First-principles data

With r2SCAN meta-GGA, we obtain for cubic Cr4 Mo1 Pt1 (No. 216) a reflectivity for light of wavelength 450 nm of 63 %, a reflectivity for light of wavelength 550 nm of 63 %, a reflectivity for light of wavelength 633 nm of 63 % and a reflectivity for light of wavelength 650 nm of 63 %.